## a free-standing (010) film of 6 cation layers cut from polar orthorhombic (Pca21) Hf0.5Zr0.5O2, polar axis c, Hf and Zr in alternate planes, 1×2 cell, bare
r2SCAN+rVV10 results
remark: not checked against measurements
bulk energy of the parent phase with respect to monoclinic P21/c bulk: 38.7 meV per cation

## freestanding HfO2 thin film with (111) surfaces and 5 cation layers derived from the cubic P-43m structure, H2O adsorbed on both faces, 4 per 44 Å² on each
one-shot HSE06 on r2SCAN+rVV10 orbitals and geometries results
remark: not checked against measurements
bulk energy of the parent phase with respect to monoclinic P21/c bulk: 184.8 meV per cation

## unsupported 3-cation-layer ZrO2 (110) slab cleaved from the cubic Fm-3m phase, adsorbates: none, symmetry: constrained
one-shot HSE06 on r2SCAN+rVV10 orbitals and geometries results
remark: not checked against measurements
bulk energy of the parent phase with respect to monoclinic P21/c bulk: 174.4 meV per cation